First-principles data

According to r2SCAN, Sr4CaCdN2Bi2 [P4/mmm] has a Voigt–Reuss–Hill shear modulus of 40.18 GPa, a Young's modulus (Voigt–Reuss–Hill average) of 96.08 GPa, a second-order elastic constant C11 of 102.4 GPa, a second-order elastic constant C12 of 17.03 GPa, a second-order elastic constant C13 of 31.27 GPa and a second-order elastic constant C33 of 112.1 GPa.
At the MACE-MPA-0 (machine-learned potential) level, GaAlZr6N2 [Amm2] shows a Voigt–Reuss–Hill shear modulus of 75.68 GPa, a Young's modulus (Voigt–Reuss–Hill average) of 192.5 GPa, a highest Γ-point phonon frequency of the simulation cell of 434.7 cm⁻¹, an E_mix (ref. Zr3AlN and Zr3GaN, both Cmcm) of 1.441 meV per atom, a ν (Hill average) of 0.272 and a polycrystalline P-wave velocity of 6.096 km s⁻¹.
According to rev-vdW-DF2, W2S3Te [P2/m] has a Voigt–Reuss–Hill shear modulus of 38.11 GPa, a Young's modulus (Voigt–Reuss–Hill average) of 92.16 GPa, a highest Γ-point phonon frequency of the simulation cell of 408.9 cm⁻¹ and a ν (Hill average) of 0.209.
According to PET-OMat-S (machine-learned potential), NiPt2Cs2Se4 [Fmmm] has a Voigt–Reuss–Hill shear modulus of 5.55 GPa, a Young's modulus (Voigt–Reuss–Hill average) of 15.17 GPa, a ν (Hill average) of 0.366, a polycrystalline P-wave velocity of 2.051 km s⁻¹, a transverse acoustic velocity v_T in polycrystalline form of 0.944 km s⁻¹ and a Debye temperature Θ_D from the average sound velocity of 101.3 K.
According to Stillinger-Weber (force field), ZnCd5S4TeSe [Pm] has a Voigt–Reuss–Hill shear modulus of 35.19 GPa, a Young's modulus (Voigt–Reuss–Hill average) of 88.52 GPa, a highest Γ-point phonon frequency of the simulation cell of 417.7 cm⁻¹, an E_mix (ref. Cd5ZnS4Se2 and Cd5ZnS4Te2, both Pmm2) of 1.712 meV per atom, a ν (Hill average) of 0.258 and a polycrystalline P-wave velocity of 4.571 km s⁻¹.
At the PET-OMAD-S (machine-learned potential) level, CaIr2Zn4 [I4/mmm] shows a Voigt–Reuss–Hill shear modulus of 49.07 GPa, a Young's modulus (Voigt–Reuss–Hill average) of 131.8 GPa, a second-order elastic constant C11 of 183.3 GPa, a second-order elastic constant C12 of 134.3 GPa, a second-order elastic constant C13 of 92.30 GPa and a second-order elastic constant C33 of 258.6 GPa.
According to PET-OMat-S (machine-learned potential), RuZr3Hf3S [P1] has a Voigt–Reuss–Hill shear modulus of 45.12 GPa, a Young's modulus (Voigt–Reuss–Hill average) of 119.8 GPa, a highest Γ-point phonon frequency of the simulation cell of 446.1 cm⁻¹, an E_mix (ref. Zr6RuS and Hf6RuS, both P-1) of 14.12 meV per atom, a ν (Hill average) of 0.328 and a polycrystalline P-wave velocity of 4.320 km s⁻¹.
At the SevenNet-0 (machine-learned potential) level, Mn12Ge2SnSi [Fm-3] shows a Voigt–Reuss–Hill shear modulus of 46.97 GPa, a Young's modulus (Voigt–Reuss–Hill average) of 129.4 GPa, a highest Γ-point phonon frequency of the simulation cell of 321.7 cm⁻¹, an E_mix (ref. Mn6GeSi and Mn6GeSn, both Pm-3) of -22.69 meV per atom, a ν (Hill average) of 0.377 and a polycrystalline P-wave velocity of 5.376 km s⁻¹.